[r2SCAN] reduced-density amorphous InGaZnO4 (ρ = 5.53 g cm⁻³), O atom (bonded to 4 In; 3.49 Å from the defect) at interstitial H (charge +1; as a hydroxyl; nearest metals In at 2.6 Å, In at 2.6 Å, In at 2.7 Å, Ga at 2.8 Å and Ga at 2.8 Å) (remark: such values missed their lab check; a learned potential made the glass; includes a lasting rearrangement of the glass): quadrupole coupling C_Q of ¹⁷O = 3.22 MHz, field-gradient asymmetry η = 0.35
[r2SCAN] a-InGaZnO (In:Ga:Zn = 1:3:2), O atom (bonded to 2 Ga and 1 Zn; 3.78 Å from the defect) at interstitial H (charge -1; as a hydroxyl; nearest metals Zn at 2.4 Å, In at 2.7 Å, In at 2.8 Å, Ga at 2.8 Å and Ga at 3.0 Å) (remark: such values missed their lab check; a learned potential made the glass; it may ionize in a larger cell; metals trap two of the electrons, and in HSE06 such forms are almost never as stable as charge +1): quadrupole coupling C_Q of ¹⁷O = 4.92 MHz, field-gradient asymmetry η = 0.67